Simulation summary

- BaCu4SeS2 (P4/mmm): r2SCAN E<sub>hull</sub> 61 meV per atom, cohesive energy E<sub>c</sub> 3.97 eV/atom, mass density 6.17 g/cm^3